First-principles data

Crystal, Space group, System, Functional, Result, experiment
keatite (O2Si), -, "As_Si defect (site 1 of 2), sublattice concentration 1/12", DFT-PBEsol, calculated max. energy gap near E_F 3.200 eV; calculated HOMO-LUMO gap 0.767 eV, "undoped O2Si (quartz, P3121): band gap 9.0 eV (approximate)"
Si10VW4(010) surface, "Fmmm, #69", film thickness 7.8 Å, HISS, D(E) averaged from about 0.2 eV below to about 0.2 eV above E_F 0.403 states/eV per atom, -
Br3Cd2ClF2K2, "Pm, #6", -, SevenNet-0+D3(BJ) (machine-learned potential), volume per atom 27.9 Å^3/atom, -
CoMo3, "Pm-3n, #223", -, DFT-PBEsol, C44 90.13 GPa; frequency of the highest optical mode at Γ in the computed cell 313.6 cm-1; highest spin moment of any atom 0.855 μ_B; VRH Poisson's ratio 0.308; polycrystalline longitudinal sound velocity 6.497 km s⁻¹; S-wave velocity of the polycrystalline material 3.420 km s⁻¹, -